Calculated properties

Compound & Space group & System & Method & Remark & Lattice thermal conductivity at room temperature with defect scattering from the mass difference only [W/(m·K)] \\
\hline
3C-carborundum & F$\bar{4}$3m, No. 216 & substitutional calcium impurity at the carbon site (Ca$_\text{C}$), charge +2, Ca relaxed off the site, no free-carrier scattering, 1e20 defects/cm³ & HSE06 (partly with r2SCAN force constants) + T-matrix and Boltzmann transport & the same calculation in r2SCAN missed its lab check on dopants that give free carriers; may not be converged in the phonon mesh; from a small supercell, whose images affect the defect strongly & 357 \\